First-principles data

According to HSE06 ΔSCF on r2SCAN geometries, Ti on Ga's site next to interstitial O in β-Ga2O3 in C2/m (charge +1, on the Ga site with 6 O at 1.94 to 2.07 Å and the O site with 3 Ga at 1.84 to 1.94 Å, atom: Ga with 5 O at 1.81 to 2.08 Å, 2.1 Å from the defect) (remark: such values missed their lab check, which had only other elements) has a Ga 2p core-level shift relative to the same site in the perfect crystal of 0.86 eV and a Ga 2p XPS chemical shift vs. the mean of all gallium sites in the defect-free crystal of 0.90 eV.
At the LAK ΔSCF on r2SCAN geometries level, a Ga atom (with a share of the trapped electrons; neighbours O at 1.88, 1.89 and 1.90 Å; nearest metal Ga at 2.51 Å; 2.52 Å from the defect) at interstitial H (charge -1; as a hydroxyl; nearest metals Zn at 2.5 Å, Ga at 2.5 Å, Ga at 2.5 Å, Ga at 2.6 Å and Ga at 2.8 Å) in amorphous gallium-zinc oxide (5:1 Ga:Zn) (remark: not checked against measurements; a learned potential made the glass; metals trap two of the electrons; includes a lasting rearrangement of the glass; without the cell's charged background, about 0.2 eV higher per unit of positive charge) shows a Ga 2p chemical shift in binding energy, referenced to the average of all Ga sites in the defect-free film of -0.55 eV.